1. O-covered Mo(110) (0.50 ML, threefold sites, 2×1), surface Mo atom (bonded to O and 10 Mo, and to O of the adsorbate; 1.1 Å below the adsorbate-free surface's top heavy atom; one of 2 alike) beside intact adsorbed OH, coverage 0.89 per nm²: r2SCAN ΔSCF on r2SCAN+rVV10 geometries core-level Mo 3d5/2 binding energy (from the Fermi level, calibrated to one measured line) 228.14 eV, core-level Mo 3d5/2 binding-energy shift (relative to the substrate's own line) 0.25 eV, initial-state part of the Mo 3d5/2 shift (relative to the substrate's own line) 0.39 eV, final-state (screening) part of the Mo 3d5/2 shift (relative to the substrate's own line) -0.14 eV